Simulation summary

Within GGA-PBE, marcasite-type FeSe2 (Pnnm) (+3% uniaxial strain along [001]) (remark: doubtful) is found to have a lowest ω_opt(Γ) (< 0 if imaginary) of 145.1 cm^-1. thallium lead iodide (Pm-3m) (under an applied pressure of 4 GPa) was studied in PET-MAD-S 1.6 (machine-learned potential), where its lowest ω_opt(Γ) (< 0 if imaginary) equals -42.43 cm^-1. zirconium diselenide (P-3m1) (+2% [1-100] uniaxial strain) was studied in PBE+D3(BJ), where its lowest ω_opt(Γ) (< 0 if imaginary) equals 99.91 cm^-1. Li2AsTaO6 (R3) was studied in MACE-MPA-0+D3(BJ) (machine-learned potential), where its lowest ω_opt(Γ) (< 0 if imaginary) equals 122.2 cm^-1. BaSrMn2O6 (Fm-3m) was studied in MACE-MPA-0 (machine-learned potential) (remark: not the ground state), where its lowest ω_opt(Γ) (< 0 if imaginary) equals -99.00 cm^-1. Within PET-OMat-S (machine-learned potential), MoNbN2 (P3m1) is found to have a lowest ω_opt(Γ) (< 0 if imaginary) of 81.55 cm^-1. Ge5Si3 (P3m1) ((0001) biaxial strain, ε_∥ = +1.5%, ε_⊥ = 0) was studied in GFN1-xTB (tight binding), where its lowest ω_opt(Γ) (< 0 if imaginary) equals 48.67 cm^-1. YAl2InN4 (I-4m2) was studied in GGA-PBEsol, where its lowest ω_opt(Γ) (< 0 if imaginary) equals -265.6 cm^-1. AlInN2 (P3m1) ((11-20) biaxial strain, ε_∥ = +2%, ε_⊥ = 0) was studied in GGA-PBEsol, where its lowest ω_opt(Γ) (< 0 if imaginary) equals 144.0 cm^-1. Within SevenNet-0 (machine-learned potential), CoTiSi (P-62m) is found to have a lowest ω_opt(Γ) (< 0 if imaginary) of 106.2 cm^-1. Within PET-MAD-S 1.6+D3(BJ) (machine-learned potential), AlGa3N4 (P-43m) (ε_biax = -0.8% in the (001) plane) is found to have a lowest ω_opt(Γ) (< 0 if imaginary) of 197.5 cm^-1. Co3Rh3W2 (Amm2) was studied in SevenNet-l3i5 (machine-learned potential), where its lowest ω_opt(Γ) (< 0 if imaginary) equals -37.89 cm^-1.